Simulation summary

N2 adsorbed on bare bixbyite In2O3(111), coverage 0.56 per nm², intact / r2SCAN+rVV10 / shortest nonbonded distance from adsorbate N to surface In: 2.90 Å / largest change in N-N bond length on adsorption: 0.001 Å